Computed values

When V₂O₅ (vanadium pentoxide) (space group Pbam) is calculated with r²SCAN, the strongest infrared line wavenumber is 542 cm^-1, the highest infrared intensity among the vibrational modes is 6249 km/mol, the infrared intensity sum is 15483 km/mol and the wavenumber of the highest-lying longitudinal polar phonon is 1051 cm^-1.

When Pb₃Zr₂TiO₉ (lead zirconium titanium oxide) (space group P3m1) is calculated with r²SCAN (remark: signs depend on the cell's orientation), the NLO coefficient d33 is 11.5 pm/V, the NLO coefficient d22 is -5.48 pm/V and the NLO coefficient d31 is 1.84 pm/V.

We ran r²SCAN on MgAl2GeN4 (space group I-42m) and found that its strongest infrared line wavenumber is 647 cm^-1, its highest infrared intensity among the vibrational modes is 4241 km/mol, its infrared intensity sum is 7636 km/mol and its wavenumber of the highest-lying longitudinal polar phonon is 856 cm^-1.

When Cu2 S1 Se1 Te1 Zr1 (space group C2/m) is calculated with r2SCAN with spin–orbit coupling (remark: The undoped crystal's own electrons and holes change the coefficient by 10 μV/K or more up to 10¹⁹ per cm³ at 600 K and up to 10¹⁹ at 900 K, and the second set's often at heavier doping and lower temperature too. Those values hang on the gap, and on giving electrons and holes the same relaxation time. r2SCAN usually makes a gap too narrow. HSE06 gives these bands a gap of 0.70 eV), the intrinsic carrier conc. (T = 300 K) is 6.6e+16 cm⁻³, the intrinsic carrier conc. (T = 600 K) is 3.1e+18 cm⁻³ and the intrinsic carrier conc. (T = 900 K) is 1.5e+19 cm⁻³.